{"formula": "alpha-quartz O2Si", "case": "vacancy–germanium complex (Vac_O–Ge_Si), spin state with total moment 1 μB for defect charge +1 and 0 μB for defect charge 0, metastable form of the defect at charge 0", "xc": "HISS", "remark": "one charge is never the lowest (negative U); this method missed its lab check", "transition level ε(1+/0) measured from the VBM [eV]": 4.23, "donor ionization energy (1+/0) [eV]": 4.74}
{"formula": "AlGaSb2", "sg": "No. 115", "case": "aluminum-site phosphorus (P_Al), chemically ordered alloy", "xc": "r2SCAN+rVV10 with HSE06 band edges", "remark": "spin-orbit coupling matters here, and is left out", "transition level ε(2+/1+) measured from the VBM [eV]": 0.34, "transition level ε(2+/1+) measured down from the CBM [eV]": 0.76, "transition level ε(1+/0) measured from the VBM [eV]": 0.72, "donor ionization energy (1+/0) [eV]": 0.38}